{"formula": "a-Ga-Zn-O (cation ratio Ga:Zn = 5:1)", "case": "Ga atom (bonded to 4 O; 3.84 Å from the defect) at interstitial H (charge -1; as H on metal; nearest metals Ga at 1.6 Å, Ga at 2.1 Å, Ga at 2.5 Å, Ga at 3.0 Å and Ga at 3.7 Å)", "xc": "HSE06 on r2SCAN geometries", "remark": "such values missed their lab check; a learned potential made the glass; usually not the lowest form at this charge; includes a lasting rearrangement of the glass", "C_Q(⁷¹Ga) [MHz]": 8.1}
{"formula": "a-Ga-Zn-O (cation ratio Ga:Zn = 2:1)", "case": "Ga atom (neighbours O at 1.80, 1.83 and 1.91 Å; H at 1.68 Å; nearest metal Ga at 2.71 Å; 1.68 Å from the defect) at an O vacancy holding one H (charge +1; as H on metal; the missing O was bonded to 3 Ga; nearest metals Ga at 1.6 Å, Ga at 2.2 Å, Ga at 2.7 Å, Zn at 3.2 Å and Ga at 3.5 Å)", "xc": "LAK on r2SCAN geometries", "remark": "such values missed their lab check; a learned potential made the glass; the sign means little, as η is near 1", "C_Q(⁷¹Ga) [MHz]": -17.8, "electric-field-gradient (EFG) asymmetry η": 0.98}